Calculated properties

compound & space group & system & method & result \\
\hline
monoclinic MoNb$_{2}$TaGe$_{8}$ & Pm, No. 6 & - & HSE06 & D(E) averaged from about 0.4 eV below to about 0.4 eV above E$_{F}$ 0.358 states/eV per atom \\
tetragonal Al$_{4}$PtIr$_{3}$ & P4/mmm, No. 123 & - & PBEsol & D(E) averaged from about 0.4 eV below to about 0.4 eV above E$_{F}$ 0.201 states/eV per atom \\
monoclinic Te$_{6}$As$_{3}$P$_{5}$ & Pm, No. 6 & - & r²SCAN+D3(BJ) & D(E) averaged from about 0.4 eV below to about 0.4 eV above E$_{F}$ 0.192 states/eV per atom \\
Mg2Hf2Pt3 & R-3m & Zr substituting for Hf, 1 in 8 & MS-B86bl & D(E) averaged from about 0.4 eV below to about 0.4 eV above E$_{F}$ 0.452 states/eV per atom \\
Mg3Y3Ir2Zn & P31m & neutral Zn interstitial, 27-atom cell & LDA & D(E) averaged from about 0.4 eV below to about 0.4 eV above E$_{F}$ 0.636 states/eV per atom \\
MnP-type palladium monosilicide & - & Sn dopant on a Si site, 1 out of 16 & PBEsol & D(E) averaged from about 0.4 eV below to about 0.4 eV above E$_{F}$ 0.275 states/eV per atom \\
Cu14ZnGe & Amm2 & - & r²SCAN+D3(BJ)-ATM+SOC & D(E) averaged from about 0.4 eV below to about 0.4 eV above E$_{F}$ 0.296 states/eV per atom \\
orthorhombic Al$_{6}$Fe & Cmcm, No. 63 & - & BEEF-vdW & D(E) averaged from about 0.4 eV below to about 0.4 eV above E$_{F}$ 0.336 states/eV per atom \\
monoclinic In$_{11}$Sr$_{3}$ & C2/m, No. 12 & Tl dopant on an In site (10-fold site), 1 out of 22 & r2SCAN & D(E) averaged from about 0.4 eV below to about 0.4 eV above E$_{F}$ 0.362 states/eV per atom \\
Ti7PtC5 & Cm & far pair & PBEsol & D(E) averaged from about 0.4 eV below to about 0.4 eV above E$_{F}$ 0.538 states/eV per atom; pair interaction energy (negative = attractive) 1.009 eV \\
tetragonal Al$_{3}$Ru$_{6}$Nb$_{2}$Ti & I4/mmm, No. 139 & neutral missing Ru atom (next to 4 Al and 4 Nb), 24 atoms/cell & r2SCAN & D(E) averaged from about 0.4 eV below to about 0.4 eV above E$_{F}$ 0.372 states/eV per atom \\
full-Heusler Co$_{2}$FeGe & - & Mg dopant on a Co site, Mg doping level: 12.5% & r²SCAN-L & D(E) averaged from about 0.4 eV below to about 0.4 eV above E$_{F}$ 0.728 states/eV per atom; spin polarisation near the Fermi level -51.86 %; total spin magnetic moment of the cell 21.14 μ_B; maximum local spin moment 2.832 μ_B \\
MnRhSi & Pnma & - & PBEsol & D(E) averaged from about 0.4 eV below to about 0.4 eV above E$_{F}$ 0.585 states/eV per atom; spin polarisation near the Fermi level -28.30 %; maximum local spin moment 3.225 μ_B \\
MnFeZnAl & Pmmm & - & HSE06 & D(E) averaged from about 0.4 eV below to about 0.4 eV above E$_{F}$ 0.283 states/eV per atom; spin polarisation near the Fermi level -22.39 %; Hill-averaged shear modulus G$_{H}$ 60.06 GPa; Young's modulus (Voigt–Reuss–Hill average) 149.3 GPa; maximum local spin moment 4.041 μ_B; Poisson's ratio (Hill) 0.243 \\
hexagonal Pb$_{3}$Th$_{5}$ & P6$_{3}$/mcm, No. 193 & Mg dopant on a Pb site, 1 out of 12 & HSE06 & D(E) averaged from about 0.4 eV below to about 0.4 eV above E$_{F}$ 0.615 states/eV per atom \\
tetragonal Sc$_{5}$PSe$_{4}$ & I4/m, No. 87 & I dopant on a Se site, 1 out of 12 & r²SCAN+SOC & D(E) averaged from about 0.4 eV below to about 0.4 eV above E$_{F}$ 0.485 states/eV per atom \\